Computed values

MACE-MPA-0 (machine-learned potential) predicts that Pt substituting for Si in A15 Nb3Si [Pm-3n] (1 in 8) has an energy of substitution of -0.13 eV. r2SCAN predicts that Cd substituting for Au (8-fold site) in Zr4NbAu3 [P4/mmm] (1 in 12) has an energy of substitution of 0.91 eV. optB88-vdW gives Ta substituting for Zr in Zr2In9 [P-3m1] (1 in 6) (remark: doubtful: it includes the strain energy of another functional's geometry) an energy of substitution of 1.94 eV. r2SCAN predicts that Zr substituting for Sc in YScAl4 [F-43m] (1 in 8) (remark: doubtful) has an energy of substitution of -0.18 eV. PBEsol predicts that Ga_Hg in Cd3HgS3Se [R3m] (1 in 4) has an energy of substitution of -0.43 eV. r2SCAN predicts that Sc substituting for Hf (8-fold site) in Hf5Ir3 [P63/mcm] (1 in 20) has an energy of substitution of -0.11 eV. PET-OMAD-S (machine-learned potential) predicts that Zn_Bi (next to 3 S) in sulphotsumoite (Bi3Te2S) (1 in 18) (remark: doubtful: it includes the strain energy of another functional's geometry) has an energy of substitution of 0.02 eV. HSE06 predicts that Mg_Cr (4-fold site) in Cr23C6 [Fm-3m] (1 in 23) (remark: doubtful: it includes the strain energy of another functional's geometry) has an energy of substitution of 0.46 eV. rVV10 gives Fe_Ge in alpha-germanium selenide [Pnma] (1 in 16) (remark: doubtful: two programs disagree under rVV10) an energy of substitution of 1.26 eV. r2SCAN+rVV10+SOC predicts that Pb_Al in ZrNiCuAl [F-43m] (1 in 8) (remark: doubtful) has an energy of substitution of 1.27 eV. HSE06 predicts that As substituting for Te (next to 2 Bi, 3 K and 1 Sc) in K2ScBiTe4 [P2/m] (1 in 16) (remark: doubtful: it includes the strain energy of another functional's geometry) has an energy of substitution of 1.86 eV. optPBE-vdW predicts that Te_Se in Ni3InSnSe2 [R-3m] (1 in 8) has an energy of substitution of 0.73 eV. vdW-DF-cx gives Ag substituting for Pt in Pt2B [P63/mmc] (1 in 16) (remark: doubtful: it includes the strain energy of another functional's geometry) an energy of substitution of 0.61 eV. r2SCAN predicts that Ca substituting for Sr (next to 5 Ga and 2 Ge) in Sr4Ga3Ge [Pmm2] (1 in 16) has an energy of substitution of -0.02 eV. PET-OMAD-S (machine-learned potential) predicts that Ir_Al in A15 triniobium aluminide (1 in 8) has an energy of substitution of -0.97 eV. r2SCAN gives Sn_Ti (14-fold site) in Ti4GeN2 [Cmcm] (1 in 24) an energy of substitution of 4.19 eV.